adsorbed WCl6 on the Si0.5Ge0.5(100)-2×1 surface with singly H-terminated dimers (one H per dimer atom), 0.82 intact molecules per nm² by r2SCAN+rVV10 (remark: the gap nearly closes, so it's sensitive to the cell and method; one random arrangement of the alloy) => minimum nonbonded Cl(ads)···Ge(surf) distance 3.29 angstrom, largest W-Cl bond length change upon adsorption 0.023 angstrom
SiH2Cl2 on clean Ge(100)-p(2×2) with buckled dimers, 0.78 intact molecules per nm² by r2SCAN+rVV10 (remark: at best metastable, as a reacted form is lower in r2SCAN+rVV10) => minimum nonbonded Cl(ads)···Ge(surf) distance 2.98 angstrom, largest Si-Cl bond length change upon adsorption 0.030 angstrom, largest Si-H bond length change upon adsorption -0.003 angstrom